DFT results

Within PET-OMat-S (machine-learned potential), tetragonal La3FeAl2O9 (P4/mmm, No. 123) (biaxially strained by -3.6% in the (001) plane) is found to have a strain energy of 36.59 meV atom⁻¹ and a half-trace of the in-plane stress tensor (compression negative) of -15.89 GPa.

Within PBEsol, tetragonal In2AsP (P-4m2, No. 115) (biaxially strained by -1.2% in the (001) plane) is found to have a strain energy of 1.993 meV atom⁻¹ and a half-trace of the in-plane stress tensor (compression negative) of -1.012 GPa.